Calculated properties

We ran LAK on r²SCAN geometries on an O atom (bonded to 3 In and 1 Zn; 3.10 Å from the defect) at an O vacancy (charge +2; the missing O was bonded to 1 In, 1 Ga and 2 Zn; nearest metals Ga at 2.4 Å, In at 2.5 Å, Zn at 2.5 Å, Zn at 2.8 Å and Ga at 3.2 Å) in low-density amorphous InGaZnO4 (5.53 g/cm³) (remark: such values missed their lab check; a learned potential made the glass) and found that its quadrupole coupling C_Q of ¹⁷O is 2.03 MHz.